First-principles data

rhombohedral In₂N₅Sc₂Y (R3̄m, no. 166) | DFT-PBEsol | elastic Debye temperature: 581.5 K
Mn2Fe5CoB4 (Pm) | DFT (LDA) | volume: 8 Å³/atom
zinc-blende Si₀.₅Ge₀.₅ | revPBE | energy relative to the P-3m1 structure: -2.12 meV/atom
orthorhombic Ba₂O₆ScTa (Amm2, no. 38), -0.5% [010] uniaxial strain | DFT-PBE | longest distance from O to its first shell of neighbours: 2.192 Å | mean transverse strain: 0.100 %
monoclinic InN₈Sc₆Y (C2/m, no. 12), +2.4% [001] uniaxial strain | DFT-PBE | calculated smallest direct gap: 0.386 eV
monoclinic ordered ZnIn₀.₅Al₁.₅O₄ (Cm, no. 8) | r2SCAN+rVV10 (remark: doubtful: it includes the strain energy of another functional's geometry) | energy of formation: -2.6 eV/atom
orthorhombic FeS₂, biaxial ε∥ = +1%, (001) plane | DFT-PBE | lowest optical phonon at the zone centre (negative if imaginary): 198.4 cm⁻¹
tetragonal InN₃Sc₂ (I4/mmm, no. 139), +0.75% [110] uniaxial strain | DFT-r2SCAN | lattice constant a: 3.232 Å | lattice constant c: 13.72 Å | density: 5.718 g/cm³ | mean distance to the nearest neighbour: 2.233 Å | shortest distance from Sc to its first shell of neighbours: 2.213 Å | longest distance from Sc to its first shell of neighbours: 2.303 Å
cubic GaGeSc₃ (Pm3̄m, no. 221) | rev-vdW-DF2 | bulk modulus: 58 GPa
monoclinic LaLuO₃ (P2₁/m, no. 11) | DFT-PBE | mean electron mass: 1.37 m_e
orthorhombic Fe₂NiPt (Cmmm, no. 65) | DFT-PBEsol | density of states within about 0.2 eV of the Fermi level: 0.642 states/eV per atom | mean Fermi velocity: 4.294 10⁵ m/s | spin polarisation near the Fermi level: -49.63 % | largest spin moment on one atom: 2.817 μB
tetragonal ordered Hf₀.₅Zr₀.₅GeO₄ (I4̄, no. 82), biaxial ε∥ = +1.5%, (001) plane | DFT-PBEsol | energy relative to the unstrained cell: 6.436 meV/atom | mean in-plane stress, positive in tension: 6.824 GPa
cubic BaO₃Ti (Pm3̄m, no. 221), using the BaPbO₃ cell parameters | SCAN | calculated band gap: 1.6 eV; vs experiment: unstrained BaO3Ti (tetragonal, P4mm): band gap = 3.2 eV
cubic Br₆Cs₂InY (Fm3̄m, no. 225) | r2SCAN+SOC | volume: 41 Å³/atom
SeTeV, 2D form, uniaxially strained by +3% along a shortest lattice vector | DFT-PBE (remark: doubtful: the gap is so narrow that the bands may be inverted) | mean electron mass: 0.44 m_e
TiMoTe4 (P21/m) | PBE+D3(BJ) | energy of formation: -0.5 eV/atom